Relaxed structures from a DFT study of these cases:
- Rh in place of one Al atom in the top plane of the Al-terminated Al3Ta(110) surface
- Rh in place of one Al atom 1.1 Å below the Al-terminated Al3Ta(110) surface
- Rh in place of one Al atom 4.0 Å below the Al-terminated Al3Ta(110) surface
- Rh in place of one Al atom 5.3 Å below the Al-terminated Al3Ta(110) surface

They can include metastable forms, forms that only their symmetry keeps from distorting, and reference structures, such as a clean host or a free molecule. Many lattices were held, and may come from another functional. Learned potentials proposed many of the starting structures, and made any amorphous part.

A slab (41 Al, 1 Rh and 12 Ta atoms), relaxed in rev-vdW-DF2 with the first 18 atoms held:
54
Lattice="8.5481 0 0 -4.2741 8.1571 0 0 0 24.4" pbc="T T F"
Al 2.137 1.359 5.5
Al 6.411 1.359 5.5
Al -2.137 4.079 5.5
Al 2.137 4.079 5.5
Al -2.137 6.798 5.5
Al 2.137 6.798 5.5
Ta 0 0 6.859
Al 4.274 0 6.859
Al 0 2.719 6.859
Ta 4.274 2.719 6.859
Ta 0 5.438 6.859
Al 4.274 5.438 6.859
Al 2.137 1.359 8.219
Al 6.411 1.359 8.219
Al -2.137 4.079 8.219
Al 2.137 4.079 8.219
Al -2.137 6.798 8.219
Al 2.137 6.798 8.219
Al 0.001 0 9.58
Ta 4.274 0 9.605
Ta 0 2.72 9.605
Al 4.28 2.719 9.589
Al -0.006 5.438 9.589
Ta 4.274 5.437 9.605
Al 2.136 1.361 10.942
Al 6.414 1.358 10.949
Al 2.137 4.078 10.946
Al -2.14 6.798 10.949
Al 2.138 6.796 10.942
Al -2.137 4.078 10.961
Ta 0 0 12.283
Al 4.275 0 12.32
Al -0.005 2.718 12.323
Ta 4.283 2.723 12.306
Ta -0.009 5.433 12.306
Al 4.28 5.438 12.323
Al 2.148 1.364 13.63
Al 2.137 4.078 13.641
Al 2.126 6.793 13.63
Al 6.415 1.335 13.654
Al -2.137 4.078 13.698
Al -2.141 6.822 13.654
Ta 4.274 0 15.02
Ta 0.018 2.685 15.006
Ta 4.256 5.471 15.007
Al -0.001 0 15.206
Al 4.364 2.747 15.252
Al -0.092 5.409 15.253
Rh 6.41 4.079 16.182
Al 2.167 1.327 16.263
Al 6.451 1.482 16.34
Al 2.137 4.078 16.279
Al -2.178 6.677 16.34
Al 2.107 6.829 16.263

A slab (41 Al, 1 Rh and 12 Ta atoms), relaxed in rev-vdW-DF2 with the first 18 atoms held:
54
Lattice="8.5481 0 0 -4.2741 8.1571 0 0 0 24.4" pbc="T T F"
Al 2.137 1.359 5.5
Al 6.411 1.359 5.5
Al -2.137 4.079 5.5
Al 2.137 4.079 5.5
Al -2.137 6.798 5.5
Al 2.137 6.798 5.5
Ta 0 0 6.859
Al 4.274 0 6.859
Al 0 2.719 6.859
Ta 4.274 2.719 6.859
Ta 0 5.438 6.859
Al 4.274 5.438 6.859
Al 2.137 1.359 8.219
Al 6.411 1.359 8.219
Al -2.137 4.079 8.219
Al 2.137 4.079 8.219
Al -2.137 6.798 8.219
Al 2.137 6.798 8.219
Al 0.001 0 9.578
Ta 4.274 0 9.607
Ta 0 2.718 9.605
Al 4.274 2.716 9.589
Al 0.001 5.441 9.589
Ta 4.274 5.439 9.605
Al 2.136 1.359 10.948
Al 6.412 1.359 10.947
Al -2.137 4.078 10.948
Al 2.137 4.078 10.948
Al -2.138 6.798 10.947
Al 2.139 6.798 10.947
Ta 0 0 12.276
Al 4.275 0 12.334
Al 0 2.728 12.32
Ta 4.274 2.707 12.304
Al 4.274 5.429 12.32
Ta 0 5.45 12.304
Al -2.137 4.079 13.649
Al 2.137 4.079 13.649
Al 2.084 1.359 13.654
Al 6.464 1.359 13.655
Al -2.19 6.798 13.654
Al 2.19 6.798 13.654
Ta 4.274 0 15.028
Ta 0 2.84 15.015
Ta 4.274 5.317 15.015
Rh 0 0.001 15.183
Al 4.274 2.66 15.239
Al 0 5.497 15.239
Al 1.986 1.315 16.267
Al 6.563 1.314 16.268
Al -2.137 4.079 16.28
Al 2.137 4.079 16.28
Al -2.289 6.843 16.267
Al 2.289 6.843 16.267

A slab (41 Al, 1 Rh and 12 Ta atoms), relaxed in rev-vdW-DF2 with the first 18 atoms held:
54
Lattice="8.5481 0 0 -4.2741 8.1571 0 0 0 24.4" pbc="T T F"
Al 2.137 1.359 5.5
Al 6.411 1.359 5.5
Al -2.137 4.079 5.5
Al 2.137 4.079 5.5
Al -2.137 6.798 5.5
Al 2.137 6.798 5.5
Ta 0 0 6.859
Al 4.274 0 6.859
Al 0 2.719 6.859
Ta 4.274 2.719 6.859
Ta 0 5.438 6.859
Al 4.274 5.438 6.859
Al 2.137 1.359 8.219
Al 6.411 1.359 8.219
Al -2.137 4.079 8.219
Al 2.137 4.079 8.219
Al -2.137 6.798 8.219
Al 2.137 6.798 8.219
Ta 4.282 0 9.612
Ta 0.008 2.719 9.612
Al 4.273 2.724 9.593
Al 0 5.438 9.6
Ta 4.271 5.438 9.568
Al 4.272 8.152 9.593
Al 6.423 1.349 10.949
Al 2.149 1.37 10.949
Al 6.392 4.037 10.909
Al -2.157 6.839 10.909
Al 2.195 4.109 10.967
Al 2.195 6.767 10.967
Ta 0.031 0.038 12.305
Al 0.022 2.735 12.33
Ta 4.306 2.68 12.305
Ta -0.006 5.438 12.327
Al 0.022 8.14 12.33
Rh 4.979 5.438 12.418
Al 6.438 1.33 13.644
Al 2.164 1.389 13.644
Al 2.24 4.113 13.618
Al 2.24 6.763 13.618
Al 6.429 3.997 13.752
Al -2.119 6.879 13.752
Ta 4.304 0.01 15.049
Ta 0.03 2.709 15.049
Ta 4.32 5.438 15.142
Al 4.303 2.726 15.21
Al 0.002 5.438 15.2
Al -4.246 8.149 15.21
Al 2.165 1.359 16.295
Al 6.439 1.359 16.295
Al 2.161 4.077 16.286
Al 2.161 6.798 16.286
Al -2.107 4.078 16.38
Al -2.107 6.797 16.38

A slab (41 Al, 1 Rh and 12 Ta atoms), relaxed in rev-vdW-DF2 with the first 18 atoms held:
54
Lattice="8.5481 0 0 -4.2741 8.1571 0 0 0 24.4" pbc="T T F"
Al 2.137 1.359 5.5
Al 6.411 1.359 5.5
Al -2.137 4.079 5.5
Al 2.137 4.079 5.5
Al -2.137 6.798 5.5
Al 2.137 6.798 5.5
Ta 0 0 6.859
Al 4.274 0 6.859
Al 0 2.719 6.859
Ta 4.274 2.719 6.859
Ta 0 5.438 6.859
Al 4.274 5.438 6.859
Al 2.137 1.359 8.219
Al 6.411 1.359 8.219
Al -2.137 4.079 8.219
Al 2.137 4.079 8.219
Al -2.137 6.798 8.219
Al 2.137 6.798 8.219
Al 0.001 0 9.591
Ta 4.274 0 9.599
Ta -0.025 2.687 9.573
Al 4.133 2.764 9.619
Al 0.141 5.393 9.618
Ta 4.299 5.47 9.573
Al 2.138 1.432 10.941
Al 6.407 1.351 10.928
Al -2.137 4.078 10.922
Rh 2.137 4.078 10.911
Al 2.136 6.724 10.941
Al -2.132 6.805 10.928
Ta 0 -0.001 12.302
Al 4.274 -0.001 12.305
Ta 4.307 2.684 12.328
Al 0.123 2.761 12.265
Al 4.151 5.394 12.265
Ta -0.033 5.472 12.327
Al 2.137 4.078 13.529
Al 2.143 1.352 13.64
Al 6.446 1.365 13.614
Al -2.137 4.078 13.601
Al -2.171 6.791 13.614
Al 2.131 6.804 13.641
Ta 4.274 0 15.031
Ta 0.006 2.718 15.017
Ta 4.269 5.438 15.017
Al 0 0 15.19
Al 4.274 2.717 15.194
Al 0 5.439 15.194
Al 2.137 4.078 16.211
Al 2.131 1.356 16.279
Al 6.417 1.363 16.263
Al -2.137 4.078 16.257
Al -2.143 6.794 16.263
Al 2.143 6.8 16.28
